{"formula": "ZrHgS2", "sg": "C2/c, monoclinic", "xc": "DFT-PBEsol", "cell parameter a [angstrom]": 6.217, "lattice parameter b [angstrom]": 3.588, "lattice constant c [angstrom]": 17.71, "theoretical density [g cm⁻³]": 5.984, "mean nearest-neighbour distance [angstrom]": 2.797, "angle between the a and c axes of the conventional cell [deg]": 91.01}